[DFT (r2SCAN)] KAgF₆ (space group #166): heat of formation = -1.50 eV atom⁻¹
[TM] B₃AlN₂As₂ (space group #8): heat of formation = -0.20 eV atom⁻¹
[rVV10] Zr₂SnS₅Se (space group #156), at 2 gigapascals: lowest zone-centre optic mode frequency (negative when imaginary) = 30.54 cm^-1
[DFT (r2SCAN)] Sr₂Bi₂O₂Te₃ (space group #12) (remark: doubtful): hole effective mass m_h* harmonically averaged over directions = 0.277 m_e
[DFT (r2SCAN)] In3GaAlP5 (space group Cm), at 2 GPa: longest center-to-vertex distance in the P coordination polyhedron = 2.547 Å, ΔV/V_0 = -2.471 %
[hybrid DFT (HSE06)] Ca₂SrI₆ (space group #189) (remark: without LO-TO splitting): highest optical phonon frequency at Γ = 143 cm^-1
[DFT (r2SCAN)] SrCa2Zn2 (space group Cmmm): density of states within about 0.2 eV of the Fermi energy = 0.850 states/eV per atom
[DFT (LDA)] Zr₂SiGeO₈ (space group #82): heat of formation = -3.24 eV atom⁻¹
[vdW-DF-C09] Cu₃Co (space group #166): density of states within about 0.2 eV of the Fermi energy = 0.818 states/eV per atom, average band velocity magnitude at E_F = 3.280 10⁵ m/s, spin polarization P close to the Fermi level = -55.46 %, highest spin magnetic moment among all atomic sites = 1.402 μB
[DFT (LDA)] ordered Ge₀.₅Si₀.₅ (space group #45): calculated E_gap = 0.00 eV [expt.: Ge0.5Si0.5 (alloy, amorphous): optical gap 1.45 eV (film, hydrogenated a-Si,Ge:H, about 50 at.% Ge, glow discharge, Tauc plot)]
[mBEEF] MoFe2AlN (space group P4/mmm): volume = 11.7 A^3/atom
[PET-MAD-S 1.6 (machine-learned potential)] Cu2ZnI4 (space group I-42m): volume = 31.0 A^3/atom
[WC] Ga₂S₂Te (space group #109), +1.5% strain applied along the [100] axis: volume = 25.6 A^3/atom
[MS1] NaRuF6 (space group R-3), +1% biaxial strain in the (0001) plane: highest spin magnetic moment among all atomic sites = 2.170 μB, strain energy per atom = -0.317 meV atom⁻¹, direction-averaged in-plane stress σ_ip (positive for tension) = 0.078 GPa
[PET-OMAD-S (machine-learned potential)] Zr₂TiGeO₈ (space group #21): volume = 12.5 A^3/atom
[vdW-DF-C09] ordered Zn₀.₅Cd₀.₅P₂ (space group #7) (remark: doubtful): hole effective mass m_h* harmonically averaged over directions = 0.577 m_e